Calculations on the (010) surface of RbC2N3 in Pbcm (9.8 Å film) with HSE06@PBE yield a computed smallest direct gap of 5.571 eV. With HSE06@PBE, we obtain for the (11-20) surface of Ca3SSe2 in P-6m2 (6.1 Å film) a computed smallest direct gap of 2.884 eV.